Relaxed structures from a DFT study of Ga on As's site near the interface of Al2O3 on In0.5Ga0.5As(110)

They can include metastable forms and reference structures, such as a clean host or a free molecule. Learned potentials proposed many of the starting structures, and made any amorphous part.

A periodic cell (Al120As107Ga61H8In48O180, charge -1, net moment 1 μB), relaxed in HSE06:
524
Lattice="11.849 12.4576 0 -11.849 12.4576 0 0.4713 -0.3127 30.4117" pbc="T T T"
As 1.65 16.598 0.144
As 1.624 4.145 0.198
As 1.621 8.236 0.19
As -4.486 8.26 0.18
As 7.357 8.265 0.185
As 1.626 20.707 0.188
As -10.217 12.469 0.31
As 1.631 12.452 0.307
As -4.042 16.6 0.435
As 7.809 16.601 0.434
Ga 3.09 6.195 0.502
Ga 3.094 18.665 0.487
Ga -2.948 6.452 0.669
Ga -2.905 10.025 0.726
Ga 8.944 10.027 0.729
Ga -2.782 14.366 0.654
Ga 9.075 14.373 0.659
Ga -2.955 18.913 0.665
Ga -9.126 10.322 0.828
Ga 2.722 10.302 0.827
As -4.105 12.282 0.83
As 7.751 12.285 0.83
Ga -9.092 14.578 0.901
Ga 2.758 14.567 0.876
H -3.282 12.293 2.104
H 8.568 12.299 2.108
In 0.245 4.143 2.442
In 0.279 8.221 2.448
In 0.227 16.6 2.355
In 0.276 20.691 2.44
In -5.798 8.233 2.461
In 6.056 8.214 2.475
In -11.674 12.383 2.501
In 0.169 12.37 2.493
In -5.736 16.635 2.51
In 6.111 16.634 2.503
As -1.358 2.048 2.639
As -1.408 6.206 2.568
As 4.43 6.172 2.593
As -1.388 10.248 2.633
As -7.446 10.28 2.609
As 4.402 10.261 2.607
As -1.353 14.501 2.625
As 4.463 14.58 2.625
As 4.439 18.639 2.577
As -1.403 18.667 2.555
As -1.386 22.72 2.633
In -6.005 12.416 2.709
In 5.838 12.396 2.689
As -7.392 14.592 2.651
Ga -2.833 6.209 4.628
As 1.736 8.217 4.627
As -4.233 8.264 4.575
As 7.652 8.26 4.571
As -10.124 12.416 4.629
As 1.724 12.402 4.619
Ga -2.846 14.488 4.644
Ga 8.984 14.472 4.643
As -4.188 16.574 4.622
As 1.692 16.584 4.574
As 7.658 16.573 4.614
Ga -2.812 18.649 4.632
As 1.736 20.688 4.619
As 1.666 4.128 4.695
Ga 3.133 6.148 4.693
Ga -8.784 10.323 4.7
Ga -2.843 10.318 4.651
Ga 3.066 10.303 4.699
Ga 9.008 10.328 4.651
As -4.229 12.402 4.658
As 7.588 12.399 4.657
Ga -8.779 14.531 4.74
Ga 3.062 14.515 4.696
Ga 3.124 18.621 4.658
In 0.133 -0.03 6.714
As -1.516 2.004 6.708
As -1.518 6.206 6.71
As 4.499 6.208 6.731
In 0.12 8.245 6.691
In -5.802 8.252 6.683
In 6.084 8.258 6.674
As -7.382 10.332 6.724
As -1.471 10.334 6.703
As 4.468 10.327 6.722
In 0.12 12.414 6.692
As -1.479 14.483 6.712
In -5.805 16.56 6.71
In 0.111 16.563 6.667
In 6.063 16.562 6.707
As -1.478 18.639 6.716
As 4.462 18.627 6.725
In 0.108 20.715 6.672
As -1.47 22.807 6.704
In 0.033 4.11 6.839
In -5.783 12.411 6.764
In 6.035 12.414 6.767
As -7.374 14.465 6.769
As 4.446 14.499 6.752
Ga 1.824 4.11 8.77
Ga -2.863 6.202 8.796
Ga 3.058 6.18 8.767
As -4.222 8.273 8.773
As 1.725 8.292 8.755
As 7.659 8.26 8.773
Ga -8.785 10.304 8.766
Ga -2.836 10.34 8.773
Ga 9.013 10.335 8.774
Ga 3.065 10.353 8.765
As -10.115 12.377 8.782
As -4.198 12.412 8.838
As 1.704 12.431 8.779
As 7.62 12.398 8.836
Ga -8.796 14.496 8.846
Ga -2.84 14.49 8.799
Ga 3.059 14.504 8.82
Ga 8.988 14.46 8.794
As -4.211 16.556 8.798
As 1.684 16.564 8.774
As 7.642 16.556 8.795
Ga -2.844 18.63 8.8
Ga 3.06 18.628 8.766
As 1.694 20.695 8.757
In 0.041 4.09 10.74
In 0.131 -0.04 10.848
As 4.489 6.211 10.804
In 0.13 8.257 10.829
As -7.375 10.334 10.796
As -1.486 10.331 10.84
As 4.474 10.33 10.795
As 4.452 18.631 10.807
In 0.113 20.724 10.85
As -1.488 22.803 10.842
As -1.52 2.004 10.879
As -1.505 6.199 10.878
In -5.812 8.248 10.852
In 6.074 8.256 10.862
In -5.789 12.414 10.927
In 0.117 12.41 10.865
In 6.02 12.425 10.914
As -7.379 14.453 10.912
As -1.482 14.489 10.88
As 4.428 14.493 10.901
In -5.826 16.556 10.874
In 0.12 16.554 10.884
In 6.039 16.554 10.867
As -1.473 18.634 10.883
As 1.735 4.097 12.844
Ga 3.111 6.168 12.83
Ga -2.876 6.183 12.944
As 1.749 8.255 12.889
Ga -8.7 10.339 12.86
Ga 3.149 10.319 12.86
Ga -2.928 10.35 12.854
Ga 8.916 10.362 12.854
As -10.106 12.388 12.926
As 1.742 12.373 12.931
Ga -2.876 14.494 12.945
Ga 8.955 14.48 12.943
As 1.755 16.558 12.946
Ga -2.861 18.63 12.95
Ga 3.099 18.642 12.86
As 1.746 20.728 12.897
As -4.258 8.242 12.959
As 7.62 8.243 12.969
As -4.25 12.439 13.03
As 7.562 12.439 13.022
Ga -8.737 14.475 12.984
Ga 3.099 14.461 13.008
As -4.253 16.572 12.983
As 7.59 16.571 12.982
As -1.395 2.067 14.924
In 0.098 8.316 14.918
As -1.574 10.287 14.864
As -7.283 10.406 14.884
As 4.563 10.39 14.887
In -0.004 12.348 14.876
In 11.848 12.36 14.869
As -1.391 14.517 14.94
In 0.092 20.789 14.928
As -1.577 22.762 14.864
In 0.205 4.113 14.971
As -1.423 6.173 14.973
As 4.357 6.164 14.966
In -5.862 8.229 15.045
In 5.988 8.212 15.037
In 0.189 16.57 15.031
As -1.419 18.638 14.988
As 4.364 18.633 14.976
As -7.41 14.465 15.144
As 4.443 14.457 15.15
In -5.87 16.551 15.074
In 5.973 16.551 15.069
In 6.221 12.448 15.318
In -5.622 12.464 15.31
Ga 2.6 6.447 16.691
Ga -8.845 10.302 16.741
Ga 2.997 10.285 16.741
Ga 2.6 18.91 16.697
Ga -2.915 10.282 16.932
Ga 8.933 10.282 16.934
As -10.244 12.369 16.925
As 1.61 12.363 16.926
As -3.97 16.343 16.941
As 7.874 16.346 16.933
Ga -2.84 6.058 16.985
Ga -9.051 14.486 17.017
Ga 2.796 14.484 17.021
Ga -2.843 18.517 16.994
As 1.35 8.467 17.141
As 1.36 20.936 17.143
As -4.282 8.093 17.17
As 7.563 8.093 17.17
Ga -2.341 14.309 17.213
Ga 9.503 14.318 17.194
As 1.466 4.246 17.301
As 1.475 16.706 17.329
As -4.032 12.465 17.442
As 7.82 12.468 17.441
H -7.9 10.396 18.015
H 3.938 10.375 18.019
H -4.728 16.442 18.247
H 7.113 16.443 18.237
O 3.577 6.629 18.33
O -1.519 9.969 18.301
O 3.579 19.088 18.334
O -1.52 22.423 18.302
O -1.113 2.766 18.424
O -1.108 15.23 18.433
O -1.902 5.522 18.836
O -1.899 17.982 18.845
O -8.457 13.903 18.902
O 3.392 13.904 18.903
Al -0.571 4.372 19.024
Al -0.567 16.835 19.041
O -1.395 12.893 19.091
O 10.448 12.888 19.097
O -6.871 16.512 19.145
O 4.978 16.512 19.146
Al -0.861 11.315 19.223
Al 10.989 11.312 19.223
Al -9.754 12.59 19.288
Al 2.096 12.59 19.291
Al 3.788 5.277 19.406
Al 3.788 17.733 19.408
Al 3.86 7.843 19.57
Al -4.81 8.434 19.62
Al 7.038 8.435 19.621
O -6.685 9.019 19.587
O 5.164 9.019 19.588
Al 3.861 20.299 19.576
Al -2.113 9.089 19.737
O -3.803 9.86 19.698
O 8.046 9.861 19.697
O 0.799 11.161 19.739
Al -2.113 21.545 19.739
O 0.799 23.616 19.737
Al -0.708 1.786 19.946
O -3.089 7.646 19.876
O -3.091 20.104 19.88
Al -0.705 14.246 19.951
Al -7.834 15.131 19.996
Al 4.016 15.131 19.998
O -5.583 11.557 20.076
O 6.266 11.558 20.075
O 2.777 4.074 20.233
Al -2.851 6.011 20.247
O 2.78 16.531 20.24
O 1.093 1.35 20.267
Al -6.994 10.605 20.338
Al 4.856 10.605 20.339
O -8.647 11.275 20.262
O 3.203 11.277 20.262
O 1.095 13.808 20.271
Al -2.852 18.47 20.253
O 0.742 5.719 20.44
O 2.304 8.367 20.352
O -5.918 14.748 20.426
O 5.931 14.747 20.426
Al -5.617 16.465 20.405
Al 6.232 16.465 20.406
O 0.74 18.173 20.443
O 2.304 20.822 20.356
O -4.505 5.371 20.538
O 4.522 6.495 20.517
Al 1.895 10.102 20.547
O -4.505 17.829 20.541
O 4.522 18.95 20.521
Al 1.895 22.559 20.547
O -0.92 3.591 20.699
O -0.566 8.523 20.684
O -0.917 16.049 20.709
O -0.566 20.978 20.686
O -1.782 10.71 20.78
O 10.067 10.707 20.781
Al -3.749 11.187 20.773
Al 8.102 11.187 20.773
Al -5.536 13.123 20.768
Al 6.314 13.122 20.768
Al 0.799 7.395 20.915
Al 0.8 19.852 20.918
O -3.81 12.969 21.127
O 8.04 12.968 21.127
O -5.155 7.936 21.395
O 6.693 7.937 21.396
Al 1.663 4.615 21.492
Al 1.663 17.072 21.497
Al 5.93 6.314 21.606
Al 5.932 18.771 21.608
O -1.183 13.657 21.706
O 10.666 13.66 21.705
O -8.312 14.592 21.679
O 3.539 14.59 21.681
Al 1.843 1.781 21.79
Al 1.844 14.239 21.795
O -2.016 5.916 21.863
O -6.411 16.956 21.921
O 5.44 16.955 21.923
O -2.016 18.373 21.869
Al -0.667 9.93 21.983
Al -0.667 22.386 21.984
O -6.875 10.177 22.112
O 4.975 10.178 22.113
O -6.616 12.861 22.082
O 5.236 12.861 22.084
Al -1.625 4.182 22.223
O 1.191 9.949 22.16
Al -2.84 13.857 22.24
Al 9.009 13.857 22.24
Al -1.626 16.639 22.231
O 1.191 22.406 22.161
O -4.097 10.473 22.403
O 7.752 10.474 22.403
O 1.129 3.198 22.514
O 1.131 15.655 22.521
Al -5.398 9.245 22.551
Al 6.451 9.245 22.551
O -3.103 15.59 22.61
O 8.746 15.591 22.607
O 2.619 5.427 22.73
O 0.573 7.083 22.728
O 2.62 17.886 22.733
O 0.573 19.54 22.731
Al -1.217 7.139 22.999
O -10.441 12.958 22.964
O 1.408 12.957 22.967
Al -7.036 14.419 22.997
Al 4.814 14.419 22.999
Al -1.216 19.597 23.003
Al -0.388 12.871 23.066
Al 11.462 12.871 23.063
O 5.188 6.585 23.174
O -1.427 8.867 23.194
Al -7.096 11.598 23.243
Al 4.754 11.598 23.245
O 5.189 19.042 23.175
O -1.426 21.324 23.195
Al 4.316 5.021 23.34
O -0.809 11.23 23.299
O 11.04 11.231 23.299
Al 4.317 17.478 23.343
O -0.719 4.374 23.714
Al 1.961 9.656 23.726
O -2.909 12.884 23.719
O 8.94 12.885 23.719
O -0.718 16.83 23.721
Al 1.962 22.114 23.727
O 2.888 8.174 23.838
O 2.889 20.633 23.839
Al 1.961 6.612 23.921
O -5.404 14.416 23.888
O 6.446 14.417 23.889
Al 1.962 19.07 23.924
Al -3.897 11.378 23.954
Al 7.952 11.379 23.954
O -7.576 15.865 24.046
O 4.273 15.865 24.048
O -8.65 10.893 24.139
O 3.199 10.892 24.139
Al -4.254 15.746 24.111
Al 7.597 15.748 24.11
O -5.716 8.721 24.182
O 6.132 8.721 24.183
O -5.596 11.681 24.19
O 6.254 11.682 24.193
O -7.766 13.184 24.162
O 4.085 13.183 24.163
Al 0.463 2.985 24.293
Al 0.465 15.442 24.302
O -0.669 1.548 24.375
Al 4.523 7.639 24.406
O -0.67 14.006 24.378
Al 4.523 20.097 24.406
Al -9.51 13.017 24.488
Al 2.342 13.015 24.49
O -1.729 6.694 24.617
Al -1.133 10.031 24.601
O -1.727 19.152 24.62
Al -1.133 22.49 24.602
O -4.919 17.198 24.657
O 6.931 17.199 24.656
O 3.594 6.019 24.913
O 0.693 9.678 24.917
O 3.595 18.477 24.914
O 0.693 22.137 24.918
O 2.059 2.234 24.958
O -2.983 10.271 24.957
O 8.866 10.272 24.957
O 2.06 14.689 24.96
Al -2.347 13.73 25.231
Al 9.505 13.731 25.23
Al -0.617 5.326 25.256
Al -5.85 13.117 25.272
Al 6.002 13.121 25.271
O 8.819 15.366 25.35
Al -0.615 17.783 25.262
O 0.903 6.387 25.393
O -3.032 15.365 25.351
O 0.904 18.846 25.395
Al -8.158 15.238 25.577
Al 3.69 15.24 25.58
O 0.238 3.832 25.85
Al -5.298 8.494 25.899
Al 6.551 8.494 25.899
O 0.243 16.291 25.859
Al -8.53 11.035 25.98
Al 3.319 11.03 25.979
O -9.804 12.258 26.043
O 2.048 12.256 26.044
O -4.134 12.919 25.957
O 7.716 12.921 25.958
O -4.325 6.999 26.069
O -7.029 8.162 26.124
O 4.819 8.162 26.124
O -4.326 19.457 26.069
Al -2.576 7.019 26.15
Al -2.576 19.476 26.151
O -6.917 11.461 26.3
O 4.929 11.459 26.303
O -6.837 14.253 26.335
O 5.012 14.253 26.336
Al -5.001 17.756 26.286
Al 6.849 17.755 26.285
O -1.078 10.309 26.373
O -1.078 22.769 26.374
Al 3.777 5.605 26.643
Al 3.777 18.064 26.644
O 2.989 3.98 26.736
O 2.989 16.439 26.739
O -1.65 5.637 26.755
O 2.52 9.707 26.822
Al 0.652 9.941 26.771
Al -2.867 10.089 26.781
Al 8.982 10.09 26.781
O -1.654 18.093 26.756
O 2.521 22.168 26.822
Al 0.652 22.401 26.771
O -4.713 9.807 26.914
O 7.135 9.807 26.915
O -1.768 13.865 26.879
O 10.085 13.866 26.878
O 5.369 5.427 27.069
Al 1.178 6.809 27.14
O 5.369 17.884 27.068
Al 1.178 19.271 27.141
Al 1.317 3.66 27.243
Al -2.87 15.497 27.155
Al 8.981 15.496 27.154
O -2.399 8.36 27.273
Al 1.319 16.12 27.259
O -2.399 20.818 27.272
O 2.895 6.958 27.428
O 2.895 19.418 27.43
Al 3.735 8.56 27.511
O -4.123 16.752 27.482
O 7.727 16.751 27.48
Al 3.735 21.021 27.51
O 0.299 8.268 27.577
O 0.299 20.729 27.579
Al -6.091 10.726 27.679
Al 5.757 10.724 27.681
Al -3.928 12.791 27.72
Al 7.92 12.79 27.721
O 0.944 1.972 27.821
Al -10.092 12.77 27.835
Al 1.757 12.768 27.834
O 0.941 14.425 27.82
O 0.742 5.259 27.943
O 0.738 17.724 27.946
O 0.497 11.448 27.957
O -2.777 11.458 27.969
O 9.072 11.459 27.97
O 0.497 23.907 27.959
Al -6.887 13.656 28.08
Al 4.962 13.656 28.079
Al -0.765 1.848 28.241
O -8.45 12.988 28.232
O 3.397 12.996 28.238
Al -0.767 14.303 28.24
O -1.448 3.497 28.306
Al -0.993 5.199 28.343
O -5.564 12.324 28.289
O 6.284 12.323 28.29
O -3.809 14.437 28.271
O 8.041 14.436 28.271
O -1.448 15.955 28.307
Al -0.997 17.658 28.344
O -7.106 9.575 28.467
O 4.742 9.572 28.468
Al -1.188 8.244 28.613
Al -1.189 20.703 28.613
Al -1.13 11.472 28.777
Al 10.719 11.474 28.779
Al -4.899 15.765 28.856
Al 6.953 15.764 28.855
O -6.418 15.015 29.017
O 5.433 15.014 29.018
O -1.34 6.596 29.338
O -1.343 19.056 29.338
O -1.273 9.804 29.476
O -1.155 13.154 29.493
O 10.695 13.156 29.493
O -1.274 22.263 29.477
H 4.636 18.36 29.744
H 4.625 5.879 29.752
